{"formula": "YGe3", "sg": "No. 63", "xc": "r²SCAN", "net magnetic moment [μB/atom]": 0.00}
{"formula": "NaPbScO4", "sg": "No. 26", "xc": "r²SCAN", "net magnetic moment [μB/atom]": 0.00}
{"formula": "sodium hexafluorophosphate (NaPF6)", "sg": "No. 225", "xc": "r²SCAN", "net magnetic moment [μB/atom]": 0.00}
{"formula": "stannous telluride (SnTe)", "sg": "No. 62", "xc": "HSE06", "calculated least direct gap [eV]": 0.95, "calculated band gap with spin-orbit coupling [eV]": 0.37, "lab value": "SnTe (NaCl type, Fm-3m): band gap 0.18 eV (at L); SnTe (rock salt): band gap 0.18 eV (300 K, direct)"}
{"formula": "(01-15) Fe2Ir3 surface", "sg": "No. 166", "xc": "r²SCAN", "work function [eV]": 5.22}
{"formula": "Ga2GeSe", "sg": "No. 122", "xc": "r2SCAN+rVV10", "shear modulus [GPa]": 36, "Young's modulus [GPa]": 90}
{"formula": "LiCaBr3", "sg": "P21/m", "xc": "r2SCAN+rVV10", "density [g/cm³]": 3.29, "energy above competing phases [meV/atom]": 15, "cohesive energy [eV/atom]": 3.71}
{"formula": "SrSn3S4", "sg": "Pm", "xc": "r²SCAN", "volume [Å³/atom]": 25.5}
{"formula": "KAg4F5", "sg": "No. 87", "xc": "HSE06", "calculated band gap [eV]": 1.95}
{"formula": "ScPdBi", "sg": "No. 194", "xc": "r²SCAN", "density [g/cm³]": 9.40, "cohesive energy [eV/atom]": 4.07, "states at Fermi level [per eV per atom]": 0.314}
{"formula": "(10-12) wurtsalt ZnZrN2 surface", "sg": "No. 156", "xc": "r²SCAN", "surface energy [J/m2]": 1.42}
{"formula": "Ti2SnO6", "sg": "P-31m", "case": "no spin", "xc": "r²SCAN", "volume [Å³/atom]": 10.8}